Simulation summary

dissociation of adsorbed TiI₃ into adsorbed TiI₂ and adsorbed I on the Si-terminated (021) surface of C49-TiSi₂ (indexed with a < c < b) by RPBE//rev-vdW-DF2 → energy barrier for the surface reaction from the adsorbed initial state 0.18 eV
the gas-phase dissociative electron attachment e⁻ + AlCl3(AsH3) → AlCl2(AsH3)⁻ (as loosely held pieces) + Cl by PBE0-D3(BJ)//ωB97X-D3(BJ) (remark: not checked against measurements) → 0 K thermochemical limit for the reaction 3.14 eV
β-Ga2O3 (space group C2/m), C on O's site next to interstitial H, charge +1, at a 3-fold site of O, C1 symmetry, local vibrational mode: the 3rd highest of 4, a bend or wag of H across its bond to O by r²SCAN → harmonic vibrational frequency 1319 cm^-1, harmonic frequency calculated in the 80-atom host supercell with one k-point 1331 cm^-1, harmonic frequency with the defect's H replaced by D 953 cm^-1, harmonic wavenumber after ¹⁶O → ¹⁸O isotopic substitution of one oxygen atom 1.04 Å from the defect's hydrogen 1317 cm^-1
cyclo-C(CHCH₃)CHCHCHCH adsorbed on Ru(0001) by r2SCAN+rVV10//rev-vdW-DF2 (remark: the same calculation in rev-vdW-DF2 missed its lab check on binding energies) → harmonic ΔG_ads at 200 °C, 10 Pa -2.79 eV, harmonic ΔG_ads at 300 °C, 10 Pa -2.49 eV, harmonic ΔG_ads at 400 °C, 10 Pa -2.19 eV